Crystal, Space group, Method, Elastic shear modulus [GPa], Elastic modulus [GPa]
TaAgRb₂S₄, "Fddd, #70", r2SCAN+rVV10, 10, 25